Task: estimate the LAK result for infinite-layer SrCuO2 (space group P4/mmm) (ε_biax = +1.6% in the (001) plane, all other strains zero).
Answer: density of states within about 0.2 eV of the Fermi level 0.182 states/eV per atom and mean Fermi velocity 6.684 10⁵ m/s

Task: estimate the hybrid DFT (HSE06) result for rhombohedral ordered Sn1.5Ge1.5Pb2 (space group R3m).
Answer: density of states within about 0.2 eV of the Fermi level 0.129 states/eV per atom

Task: estimate the TASK result for cubic CrAg3S4 (space group P-43m) (keeping the CrAg3Se4 lattice).
Answer: density of states within about 0.2 eV of the Fermi level 0.571 states/eV per atom, spin polarisation near the Fermi level 61.22 % and largest spin moment on one atom 2.318 μB

Task: estimate the DFT (r2SCAN) result for tetragonal Ti2NbRh3 (space group P4/mmm).
Answer: density of states within about 0.2 eV of the Fermi level 0.956 states/eV per atom, Drude plasma energy (mean over directions) 4.432 eV, Drude plasma energy (in the basal plane) 4.995 eV, Drude plasma energy (along c) 3.004 eV, resistivity times mean free path, ρλ (mean over directions) 9.495 10⁻¹⁶ Ω m² and resistivity times mean free path, ρλ (in the basal plane) 7.931 10⁻¹⁶ Ω m²

Task: estimate the DFT (PBEsol) result for tetragonal Ta2PdSb3 (space group P-4m2).
Answer: density of states within about 0.2 eV of the Fermi level 0.651 states/eV per atom, shear modulus (Hill average) 62.36 GPa, Young's modulus (Hill average) 163.8 GPa, elastic constant C11 191.9 GPa, elastic constant C12 130.6 GPa and elastic constant C13 106.3 GPa

Q: What does DFT-LDA give for tetragonal Ca2IrCuC (space group P4/mmm)?
A: The density of states within about 0.2 eV of the Fermi level is 0.345 states/eV per atom.

Q: What does hybrid DFT (HSE06) give for tetragonal PdNiGa (space group P4/nmm)?
A: The density of states within about 0.2 eV of the Fermi level is 0.343 states/eV per atom.

Task: estimate the optB88-vdW result for Ni3SnN (space group Pm-3m) (-3% biaxial strain in the (111) plane).
Answer: density of states within about 0.2 eV of the Fermi level 0.760 states/eV per atom, energy relative to the unstrained cell 10.87 meV/atom and mean in-plane stress, positive in tension -5.038 GPa

Q: What does r²SCAN+SOC give for monoclinic Cu2ZnSnSe3Te (space group Cm)?
A: The density of states within about 0.2 eV of the Fermi level is 0.038 states/eV per atom.

Task: estimate the DFT (PBEsol) result for orthorhombic AuSnSb (space group Pmn21).
Answer: density of states within about 0.2 eV of the Fermi level 0.379 states/eV per atom, shear modulus (Hill average) 24.21 GPa, Young's modulus (Hill average) 65.93 GPa, Drude plasma energy (mean over directions) 4.833 eV, resistivity times mean free path, ρλ (mean over directions) 16.59 10⁻¹⁶ Ω m² and Poisson's ratio (Hill average) 0.361

Task: estimate the DFT (r2SCAN) result for triclinic AgPbF6 (space group P-1) (keeping the AgSnF6 lattice).
Answer: density of states within about 0.2 eV of the Fermi level 0.574 states/eV per atom

Task: estimate the r²SCAN+rVV10 result for rhombohedral V3Co4Zn (space group R-3m) (keeping the Ti3Co4Zn lattice).
Answer: density of states within about 0.2 eV of the Fermi level 0.627 states/eV per atom, spin polarisation near the Fermi level 96.15 % and largest spin moment on one atom 1.528 μB

Q: What does DFT (PBEsol) give for Zn3Al (space group I4/mmm)?
A: The density of states within about 0.2 eV of the Fermi level is 0.306 states/eV per atom, the mean Fermi velocity is 14.11 10⁵ m/s, the shear modulus (Hill average) is 15.69 GPa, the Young's modulus (Hill average) is 44.38 GPa, the elastic constant C11 is 153.8 GPa and the elastic constant C12 is 55.89 GPa.

Task: estimate the DFT-LDA result for tetragonal InBSb2 (space group P-4m2).
Answer: density of states within about 0.2 eV of the Fermi level 0.109 states/eV per atom

Task: estimate the hybrid DFT (HSE06) result for RhAl3 (space group Cmcm) (on the lattice of AgAl3).
Answer: density of states within about 0.2 eV of the Fermi level 0.335 states/eV per atom

Q: What does hybrid DFT (HSE06) give for VO (space group P4/nmm)?
A: The density of states within about 0.2 eV of the Fermi level is 0.411 states/eV per atom and the mean Fermi velocity is 6.246 10⁵ m/s.

Q: What does DFT (PBEsol) give for tetragonal MgLa4Ga (space group P4/mmm) (remark: doubtful)?
A: The density of states within about 0.2 eV of the Fermi level is 1.326 states/eV per atom.

Q: What does DFT (r2SCAN) give for tetragonal Zr8Pd (space group I4/mmm)?
A: The density of states within about 0.2 eV of the Fermi level is 1.384 states/eV per atom.

Task: estimate the AM05 result for cubic ordered Hf0.5Zr0.5Mn2 (space group F-43m).
Answer: density of states within about 0.2 eV of the Fermi level 1.095 states/eV per atom, spin polarisation near the Fermi level 36.65 % and largest spin moment on one atom 0.770 μB

Task: estimate the DFT (r2SCAN) result for tetragonal Ge2Sn (space group I-4m2).
Answer: density of states within about 0.2 eV of the Fermi level 0.029 states/eV per atom

Task: estimate the vdW-DF2 result for rhombohedral TaBS (space group R-3m).
Answer: density of states within about 0.2 eV of the Fermi level 0.169 states/eV per atom

Task: estimate the DFT (r2SCAN) result for AgAlB4 (space group Immm).
Answer: density of states within about 0.2 eV of the Fermi level 0.174 states/eV per atom, Drude plasma energy (mean over directions) 6.727 eV and resistivity times mean free path, ρλ (mean over directions) 10.92 10⁻¹⁶ Ω m²

Q: What does hybrid DFT (HSE06) give for Zr2Ti2PbSb (space group I4mm)?
A: The density of states within about 0.2 eV of the Fermi level is 0.607 states/eV per atom.

Q: What does r²SCAN-L give for tetragonal ScHfNi (space group P4/nmm) (keeping the YHfNi lattice)?
A: The density of states within about 0.2 eV of the Fermi level is 1.048 states/eV per atom.